crystal, space group, case, method, out-of-plane displacement of outer neodymium atoms (positive away from the slab centre) [Å]
Ba2NdRuO6, C2/m, "(001) surface, ending in half a plane of Nd over O", r²SCAN, -0.20